gaseous Mo(NtBu)2(OH)2⁻, doublet, anion of: bis(tert-butylimido)dihydroxomolybdenum by ωB97X-D3(BJ) -> Hirshfeld spin population on each tert-butylimido ligand 0.01, lowest Hirshfeld spin on a single OH ligand 0.05, highest hydroxo-ligand spin population (Hirshfeld) 0.06